Computed values

Formula & Space group & System & Functional & Remark & Result \\
\hline
ScAlO3 & R3 & R3 order with 71% unlike pairs & revTPSS & doubtful: it includes the strain energy of another functional's geometry & energy relative to the R3c order 43.02 meV/atom \\
Ba2GaFeO4F2 & I4/mmm & - & r²SCAN & - & largest spin moment on one atom 4.074 μB \\